| crystal | symmetry | case | method | remark | result |
|---|---|---|---|---|---|
| Ru₂Mo₃V₄ | #164 | at 4 GPa | PBEsol | - | density of states within about 0.2 eV of the Fermi energy 0.693 states/eV per atom |
| Mg5PdIn2 | I4/mmm | +1% biaxial strain in the (001) plane | optB88-vdW | doubtful | density of states within about 0.2 eV of the Fermi energy 0.330 states/eV per atom |
| Al₅Ni₂Hf | #139 | -4.5% biaxial strain in the (001) plane, other dimensions held | vdW-DF3-opt1 | - | density of states within about 0.2 eV of the Fermi energy 0.252 states/eV per atom; energy difference ΔE with respect to the unstrained lattice 62.24 meV per atom; average of the two in-plane principal stresses (tension taken as positive) -17.10 GPa |
| TiMo5Ge2 | P-4m2 | - | r2SCAN-L | - | density of states within about 0.2 eV of the Fermi energy 0.478 states/eV per atom |
| IrMn₃ | #194 | - | HSE06 | - | density of states within about 0.2 eV of the Fermi energy 0.837 states/eV per atom |
| UCoAs2 | P4/nmm | - | LDA | doubtful | density of states within about 0.2 eV of the Fermi energy 1.673 states/eV per atom; spin polarisation near the Fermi level 60.48 %; maximum local spin moment 0.878 Bohr magnetons |
| Zn₃Co₂Mn | #65 | - | PBEsol | - | density of states within about 0.2 eV of the Fermi energy 0.860 states/eV per atom; spin polarisation near the Fermi level -56.92 %; maximum local spin moment 3.010 Bohr magnetons |
| Ir3Au | I4/mmm | - | r²SCAN | - | density of states within about 0.2 eV of the Fermi energy 1.048 states/eV per atom; average Fermi velocity 4.006 10⁵ m/s |